DFT results

We ran HSE06 hybrid DFT on C3 Si2 in Imma (remark: doubtful: it includes the strain energy of another functional's geometry) and found that its ΔEf is 0.5 eV/atom.
We ran PET-OMat-S (machine-learned potential) on alpha-ThSi2-type lanthanum disilicide and found that its ΔEf is -0.7 eV/atom. When it is measured, the formation enthalpy is -0.642 eV/atom (298 K).
We ran PET-MAD-S 1.6 (machine-learned potential) on Ag1 Cd2 In1 Se4 in Cm and found that its ΔEf is -0.6 eV/atom.
When IrCo3Pt in R3m is calculated with SevenNet-l3i5 (machine-learned potential), the ΔEf is 0.0 eV/atom.
When C6H5FN2S2 in P21/c is calculated with r2SCAN meta-GGA (remark: doubtful: it includes the strain energy of another functional's geometry), the ΔEf is -0.1 eV/atom.
When Au7 Mn2 in P-31m is calculated with HSE06 hybrid DFT (remark: not the ground state; doubtful: it includes the strain energy of another functional's geometry), the ΔEf is -0.1 eV/atom.
When Co6 Mo1 Ti1 in Fm-3m is calculated with r2SCAN meta-GGA, the ΔEf is 0.0 eV/atom.
We ran SevenNet-0 (machine-learned potential) on As1 Ni5 V1 in P4/mmm and found that its ΔEf is -0.2 eV/atom.
When Au1 In1 Mn1 in I4mm is calculated with PET-OMat-S (machine-learned potential), the ΔEf is 0.0 eV/atom.
We ran DFT (PBEsol) on As2 Cs1 O7 V1 in C2 and found that its ΔEf is -1.6 eV/atom.
When FeNiCu2 in I-4m2 is calculated with DFT (PBEsol), the ΔEf is 0.1 eV/atom.
We ran LAK on Y6Al2CN in P4/mmm (remark: doubtful: it includes the strain energy of another functional's geometry) and found that its ΔEf is -0.8 eV/atom.
When ordered Ga0.2Al0.8As0.4Sb0.6 in I-4m2 is calculated with HSE06 hybrid DFT, the ΔEf is -0.4 eV/atom.
When CsScCdCl6 in P312 is calculated with HSE06 hybrid DFT, the ΔEf is -1.9 eV/atom.
When CdGa2 in I4/mmm is calculated with WC, the ΔEf is 0.0 eV/atom.
When Cu3 V1 in Fm-3m is calculated with DFT-LDA (remark: doubtful: it includes the strain energy of another functional's geometry), the ΔEf is 0.2 eV/atom.